{"compound": "Zr2CS MAX phase", "space_group": "P63/mmc", "system": "(11-20) surface, 8.5 Å film", "method": "PBEsol", "mean NN distance [Å]": 2.317, "height difference between the highest and lowest nuclei in the film [Å]": 7.144, "minimum atomic pair distance r_min [Å]": 2.209}
{"compound": "Al2Cu", "system": "slab model of the (101) surface, about 8 Å thick, with Ru for the outermost Cu", "method": "PBEsol", "mean NN distance [Å]": 2.424, "thickness between the outermost atoms [Å]": 6.568, "nearest-neighbor distance between a substituted site and the rest of the film [Å]": 2.399}
{"compound": "D03-ordered triiron aluminide", "system": "(110)-oriented surface, 6.1 Å film", "method": "PBE", "mean NN distance [Å]": 2.464, "height difference between the highest and lowest nuclei in the film [Å]": 4.272, "minimum atomic pair distance r_min [Å]": 2.416}
{"compound": "Ba2CuO3", "system": "slab model of the (001) surface, about 13 Å thick (on the ordered crystal's own axes), with Pb for the outermost Ba", "method": "PBEsol", "mean NN distance [Å]": 2.144, "thickness between the outermost atoms [Å]": 10.10, "nearest-neighbor distance between a substituted site and the rest of the film [Å]": 2.567}
{"compound": "γ-TiCu", "space_group": "P4/nmm", "system": "(001) surface, 17.5 Å film", "method": "PBEsol", "mean NN distance [Å]": 2.563, "height difference between the highest and lowest nuclei in the film [Å]": 15.71, "minimum atomic pair distance r_min [Å]": 2.527}
{"compound": "VReSi4", "system": "(100) film, about 8 Å thick ({001} on the underlying tetragonal axes), with Ge for the outermost Si", "method": "PBEsol", "mean NN distance [Å]": 2.557, "thickness between the outermost atoms [Å]": 6.705, "nearest-neighbor distance between a substituted site and the rest of the film [Å]": 2.655}
{"compound": "ordered AlP0.5As0.5", "space_group": "P3m1", "system": "(11-20)-oriented surface, 7.9 Å film", "method": "PBE", "mean NN distance [Å]": 2.371, "height difference between the highest and lowest nuclei in the film [Å]": 6.571, "minimum atomic pair distance r_min [Å]": 2.318}
{"compound": "Mo3NbW2", "space_group": "Cmm2", "system": "(010)-oriented surface, 4.5 Å film", "method": "PBE", "mean NN distance [Å]": 2.569, "height difference between the highest and lowest nuclei in the film [Å]": 2.421, "minimum atomic pair distance r_min [Å]": 2.497}
{"compound": "Cu3InO2", "space_group": "P2", "system": "(100)-oriented surface, 4.6 Å film", "method": "PBE", "mean NN distance [Å]": 1.931, "height difference between the highest and lowest nuclei in the film [Å]": 3.003, "minimum atomic pair distance r_min [Å]": 1.839}
{"compound": "Al5Cu4Fe", "space_group": "P4/mmm", "system": "(101)-oriented surface, 8.6 Å film", "method": "PBEsol", "remark": "doubtful", "mean NN distance [Å]": 2.475, "height difference between the highest and lowest nuclei in the film [Å]": 7.757, "minimum atomic pair distance r_min [Å]": 2.383}
{"compound": "Bi3SbTe6", "space_group": "Cm", "system": "atomically thin sheet, 2 layers", "method": "PBE+D3(BJ)", "mean NN distance [Å]": 3.062, "thickness between the outermost atoms [Å]": 17.68, "mean interlayer spacing ⟨d⟩ [Å]": 10.14}
{"compound": "PtSeTe", "space_group": "P3m1", "system": "atomically thin sheet, 1 layer", "method": "rev-vdW-DF2", "mean NN distance [Å]": 2.604, "thickness between the outermost atoms [Å]": 2.739, "length of lattice vector a [Å]": 3.856}